Computed values

compound, symmetry, functional, remark, energy of formation [eV/atom]
CaMg2Pt2, I4/mmm, hybrid DFT (HSE06), -, -0.9
SnCdHg3S5, R3m, hybrid DFT (HSE06), -, -0.3
InSb3P2As2, Cm, DFT (r2SCAN), doubtful: it relaxed to a cell whose proportions differ from the given one's by over 8%, 0.1
Al1 Cu2 Ru1, Pmmm, DFT (LDA), -, -0.2
CdHg3SeTe3, Amm2, PET-OMat-S+D3(BJ) (machine-learned potential), -, -0.2
TiSiC2, Pmn21, optB86b-vdW, doubtful: it includes the strain energy of another functional's geometry, -0.1
In1 Li1 Pt1 Ti1, F-43m, RPA@r2SCAN, -, -0.7
O6 Sc2 Ti1 Zn1, R-3, DFT (r2SCAN), -, -3.2